formula  symmetry  theory  average volume per atom [Å3/atom]
orthorhombic Mg₃Se₂Te  Imm2, no. 44  DFT-HSE06  28.6